{"formula": "orthorhombic molybdenum tetrachloride", "sg": "Immm, no. 71", "xc": "r2SCAN+rVV10", "formation energy [eV per atom]": -1.16, "observed": "MoCl4 (phase not stated): formation enthalpy -477 kJ/mol (298 K)"}
{"formula": "tetragonal europium oxybromide", "sg": "P4/nmm, no. 129", "xc": "PBE", "total magnetic moment per atom [μ_B/atom]": 2.00}
{"formula": "hexagonal BaPtZn", "sg": "P6₃/mmc, no. 194", "xc": "r2SCAN", "mass density [g/cc]": 8.45, "energy relative to the most stable decomposition products [meV atom⁻¹]": -41, "cohesive energy per atom [eV per atom]": 3.80, "electronic DOS g(EF) [per eV per atom]": 0.39}
{"formula": "Co2FeO4", "sg": "R-3m", "xc": "r2SCAN", "formation energy [eV per atom]": -1.40}